compound	symmetry	system	functional	remark	computed VBM–CBM gap [eV]
CrZrCN	R3m	(11-20) surface, 7.9 Å film	DFT-PBEsol	not the ground state; doubtful	0.00
perovskite NaCoF₃	-	(001)-oriented surface, 10.7 Å film	HISS	not the ground state	5.95